Simulation summary

1. trigonal IrGa8In9Cu18O36 (space group P-3m1): r2SCANh calculated energy band gap 1.61 eV
2. WRh (space group P4/mmm): r2SCAN net magnetization 0.00 Bohr magnetons per atom